Calculated properties

According to HISS, the (001) surface plane of IrCo intermetallic (I4₁/amd) (thickness t = 3.7 Å) has a mean density of states in a window of roughly ±0.2 eV centred on EF of 0.398 states/eV per atom, a near-EF spin polarization of -50.77 % and a largest local spin magnetic moment μ_spin of 2.176 μB. According to vdW-DF3-opt1, neutral V_Cu (site 4 of 6) in gamma1-Cu₉Al₄ (cell size N_atoms = 52) has a mean density of states in a window of roughly ±0.4 eV centred on EF of 0.209 states/eV per atom. According to PET-MAD-S 1.6 (machine-learned potential), the (001) surface plane of niobium silicide NbSi (P2₁3) (thickness t = 10.0 Å) has an E_surf of 2.05 J/m2. At the DFT-LDA level, the (100) surface plane of yttrium scandium indium nitride Y₃Sc₂InN₆ (C2/m) (thickness t = 5.0 Å) (remark: doubtful: it includes the strain energy of another functional's geometry) shows an E_surf of 3.05 J/m2. According to HSE, the (010) surface plane of titanium niobium carbide Ti₂NbC (C2/m) (thickness t = 10.6 Å) has a work function of 3.21 eV. According to HSE, neutral Hᵢ in MgCd₅S₂Te₄ (P1) (cell size N_atoms = 24) has a calculated largest energy gap near the Fermi level of 0.889 eV and a calculated E_gap (HOMO-LUMO) of 0.000 eV. At the r2SCAN0 level, Cl_S (site 4 of 4) in W₃MoS₄Se₂Te₂ (P3m1) (1/16 substitution) (remark: doubtful) shows a net μ_spin per cell of 0.500 μB and a largest local spin magnetic moment μ_spin of 0.207 μB. According to HSE03, the (100) surface of SrZnO2 (Pnma) (14.5 Å film) (remark: doubtful: the cells may differ in a second way, such as a distortion that only some of them made, so their differences needn't come from the stated change) has an electron affinity of 3.63 eV. At the SevenNet-l3i5 (machine-learned potential) level, N_O (site 4 of 7) in Na₂ZrGe₂O₇ (P1̄) (1/14 substitution) shows a ΔE_sub of 4.99 eV. At the GGA-PBEsol level, Mn₄CoPd₂Ni intermetallic (I4/mmm) shows a crystallographic density Dx of 8.701 g/cm³, a nearest-neighbor distance averaged over all atoms of 2.574 Å, an a of 5.907 Å, a c of 6.018 Å and an average distance from Mn to its 12 nearest neighbors of 2.701 Å. According to MACE-MPA-0 (machine-learned potential), the (100) surface plane of WPt₃ intermetallic (Pmmn) (thickness t = 4.5 Å) has an E_surf of 1.80 J/m2. According to BEEF-vdW, Fe₅Co₂Ni₅ intermetallic (C2/m) (remark: doubtful: it includes the strain energy of another functional's geometry) has an enthalpy of formation of 0.00 eV atom⁻¹.